Computed values

SiH(NMe2)3 adsorbed on bare amorphous InGaZnO4 (coverage 0.86 per nm², reacted: split into SiC6H18N3 (on O and Zn) and H (on Ga), 1 Si-H bond opened) was studied in HSE06-D3//r2SCAN+rVV10 (remark: not checked against measurements; one small patch, and a learned potential made the glass; other products may be lower), where its E_ads for reactive adsorption from the gas phase (negative if exothermic) equals -3.14 eV.